GGA-PBEsol gives the (101) surface of BaZnSe2 in P42/m (8.5 Å film) a surface energy of 0.3 J/m².
r²SCAN+D3(BJ) predicts that a neutral Te vacancy (next to 1 In) in BiInTe3 in P-1 (30-atom cell) has a mean outward shift of the defect site's first shell of neighbours of -0.648 Å and a largest shift of a host atom of 0.742 Å.